{"compound": "an O vacancy with added H near the interface of amorphous HfO2 on amorphous InGaZn4O7", "system": "0.6 Å into the amorphous InGaZn4O7 from interface 1", "method": "r²SCAN", "remark": "one site in one model; the defect moves or rebonds away from this site; a lower state of another sort isn't counted; a lower structure may be missing; the passivant doesn't stay bonded at the defect; binding against interstitial H probably comes from the glass's unlike sites, not an attraction; a nearby site is lower; includes a wider rearrangement of the stack; its depth differs with its charge; not checked against measurements", "H dissociation energy to interstitial H 5.8 Å into a-InGaZn4O7, E_F at mid-gap of a-InGaZn4O7 [eV]": 1.14}
{"compound": "monoclinic hafnium(IV) oxide", "system": "W in an interstitial position (W_{i}), N↑ − N↓ equivalent to 0 μB at q = +4 and 1 μB at q = +3", "method": "r²SCAN", "remark": "the spin is unsure; a lower electronic state was found; the host also self-traps holes; such energies were too low in their lab check", "E_em for hole capture at q = +3 (vertical, if radiative) [eV]": 0.70, "vertical valence-band-to-defect transition energy, initial charge +4 [eV]": 2.56}
{"compound": "amorphous GaZnO_x (Ga/Zn = 1/2)", "system": "Ga atom (bonded to 4 O at 1.81 to 1.90 Å), quenched sample no. 6, free of defects", "method": "r²SCAN", "remark": "such values missed their lab check; a learned potential made the glass", "quadrupole interaction constant C_Q of the ⁷¹Ga nucleus [MHz]": 16.7, "EFG tensor asymmetry": 0.67}
{"compound": "step in which adsorbed CHCHCCHCH2CHC and adsorbed O react to give adsorbed CCHCH2CHCCHC and adsorbed OH on Pt(111)", "method": "non-spin-polarized r2SCAN+rVV10//rev-vdW-DF2", "remark": "the same calculation in rev-vdW-DF2 missed its lab check; these minima needn't be the lowest", "forward E_b with the local minimum just ahead of the TS on the path as initial state [eV]": 1.450, "reverse E_a from the product-side minimum next to the TS [eV]": 1.286}
{"compound": "amorphous InGaO_x (In/Ga = 2/1)", "system": "O atom (bonded to 3 In; 3.61 Å from the defect) at an O vacancy with one H 4.4 Å away (charge +1; as H on metal; the missing O was bonded to 1 In and 2 Ga; the metals nearest to the vacant site are Ga at 2.1 Å, Ga at 2.5 Å, In at 2.7 Å, In at 3.1 Å and Ga at 3.2 Å)", "method": "r²SCAN", "remark": "such values missed their lab check; a learned potential made the glass", "¹⁷O C_Q [MHz]": 4.32, "EFG tensor asymmetry": 0.62}
{"compound": "Cd-doped GaAlAs2 (P-4m2, 1.4×10²¹ cm⁻³, 12.5% of Al sites substituted)", "system": "ordered alloy phase, periodic dopants in the neutral charge state, undoped r2SCAN lattice vectors, spin-orbit effects omitted", "method": "r²SCAN", "remark": "not checked against measurements", "Fermi level depth below the valence band maximum (undoped host, rigid-band approximation, same hole concentration) [eV]": 0.287, "rigid-band density of states at the Fermi level of the undoped host at the same hole concentration [per eV per cm³]": 7.6e+21}
{"compound": "amorphous GaZnO_x (Ga/Zn = 2/1)", "system": "O atom (bonded to 2 Ga and 1 Zn; 2.61 Å from the defect) at an O vacancy holding one H (charge -1; as H on metal; the missing O was bonded to 3 Ga; nearest metals Ga at 1.6 Å, Ga at 1.7 Å, Ga at 2.2 Å, Zn at 3.3 Å and Ga at 3.5 Å)", "method": "r²SCAN", "remark": "such values missed their lab check; a learned potential made the glass; metals trap two of the electrons", "¹⁷O C_Q [MHz]": 5.66, "EFG tensor asymmetry": 0.17}
{"compound": "bond scission in Ir(CH2CHCH2)(CO)3* to give Ir(CH2CHCH2)(CO)2* and CO* on Ir(111) with a pre-existing CH2CHCH2 adlayer of density 3.1 nm⁻²", "system": "supercell area of 1.61 nm²", "method": "harmonic transition-state theory on r2SCAN+rVV10//rev-vdW-DF2", "remark": "the same calculation in rev-vdW-DF2 missed its lab check on clean surfaces' barriers; a bond is so stretched that an adsorbate may be little more than its pieces; a ligand is bound by another atom than usual; may be too fast, as any rise to the separated fragments isn't counted", "log10(k_1/s⁻¹), forward step, T = 200 °C": 11.8, "log10(k_1/s⁻¹), forward step, T = 300 °C": 12.0, "log10(k_1/s⁻¹), forward step, T = 400 °C": 12.2}
{"compound": "alpha-aluminum(III) oxide", "system": "complex of Zr incorporated on the Al sublattice and H in an interstitial position (Zr_{Al}–H_{i}), charge +1, spin 1/2, about C1 symmetry, nucleus: Zr with 1 H at 1.93 Å and 6 O at 1.99 to 2.14 Å, part of the defect, 1.93 Å from the atom with the most spin", "method": "r2SCAN on HSE06 geometries", "remark": "this charge is never the stable one; the isotropic part is numerically unsure by about 3 MHz; the isotropic part lacks core polarization; in a test radical the isotropic part was over 25% off the all-electron value", "isotropic ⁹¹Zr HFCC [MHz]": -58.3}
{"compound": "vacant O site in low-density amorphous InGaZnO4 (mass density 4.75 g/cm³)", "system": "site-averaged value", "method": "DD-PBE0 + transition-state theory with r2SCAN prefactors", "remark": "a learned potential made the glass; not checked against measurements", "log10 of the vacancy hop rate (s⁻¹), lowest-barrier hop, charge state +2, 100 °C": 2.5, "log10 of the vacancy hop rate (s⁻¹), lowest-barrier hop, charge state +2, 250 °C": 5.5, "log10 of the vacancy hop rate (s⁻¹), lowest-barrier hop, charge state +2, 400 °C": 7.1}
{"compound": "amorphous oxide with a metal composition of In:Ga:Zn = 2:1:3", "system": "Zn atom (bonded to 4 O; 3.65 Å from the defect) at interstitial H (charge -1; as H on metal; nearest metals Zn at 1.7 Å, Ga at 1.8 Å, In at 2.6 Å, Ga at 3.0 Å and Zn at 3.0 Å)", "method": "HSE06 on r2SCAN geometries", "remark": "such values missed their lab check; a learned potential made the glass; usually not the lowest form at this charge", "⁶⁷Zn quadrupolar coupling constant C_Q [MHz]": 12.4}
{"compound": "reaction Zr(MeCp)2* → Zr(cyclo[C(CH3)CHCCHCH])(MeCp)* + H* on Al-terminated D023-ZrAl3(110)", "method": "rev-vdW-DF2", "remark": "the barrier may be too low, as DFT didn't follow the whole path", "transition-state C–H bond length for the bond being broken [Å]": 1.42, "abs(ν_imag) at the TS, rigid slab [cm-1]": 984, "transition-state net Bader charge of the adsorbate [e]": -0.57, "change in forward activation energy on including zero-point energy [eV]": -0.15}
{"compound": "individual Al atom on the (110) surface of Rh", "method": "transition-state theory on RPBE with PBEsol's prefactor", "remark": "the same calculation in r2SCAN+rVV10 missed its lab check on barriers; the prefactor is assumed, and may be tenfold off", "adatom-surface atom exchange rate per path at 25 °C [s⁻¹]": 690, "adatom-surface atom exchange rate per path at 100 °C [s⁻¹]": 60000, "adatom-surface atom exchange rate per path at 250 °C [s⁻¹]": 9.7e+06, "adatom-surface atom exchange rate per path at 400 °C [s⁻¹]": 1.6e+08}
{"compound": "amorphous oxide with a metal composition of In:Ga:Zn = 4:2:3", "system": "In atom (bonded to 5 O; 2.58 Å from the defect) at an O vacancy holding one H (charge -1; as H on metal; the missing O was bonded to 2 In and 1 Ga; nearest metals In at 1.8 Å, In at 1.8 Å, Ga at 2.1 Å, In at 3.1 Å and Ga at 3.2 Å)", "method": "HSE06 on r2SCAN geometries", "remark": "such values missed their lab check, which had only other elements; a learned potential made the glass; it may ionize in a larger cell; metals trap two of the electrons, and in HSE06 such forms are almost never as stable as charge +1", "¹¹⁵In quadrupolar coupling constant C_Q [MHz]": 196}
{"compound": "reaction Cu(cyclo[CCHCHCHCH])(P(CH3)3)* → Cu(P(CH3)3)* + cyclo[CCHCHCHCH]* on Cu(111)", "method": "harmonic transition-state theory on RPBE//rev-vdW-DF2", "remark": "an adsorbate's ring lies on the surface, and has nearly left its metal", "log10(k_1/s⁻¹), forward step, T = 200 °C": 6.6, "log10(k_1/s⁻¹), forward step, T = 300 °C": 7.9, "log10(k_1/s⁻¹), forward step, T = 400 °C": 8.8}
{"compound": "bare Mo(110)", "system": "ordered monolayer of the thiol C11H25NS (R-SH → RS* + ½ H2, R = 11-aminoundecyl), 4.77 molecules per nm², 1 per cell", "method": "BEEF-vdW on rev-vdW-DF2 geometries", "remark": "not checked against measurements", "energy change per molecule on reaction of the gas with the uncoated surface (negative if energy is released) [eV]": -2.89, "work function of the surface without the monolayer [eV]": 4.79}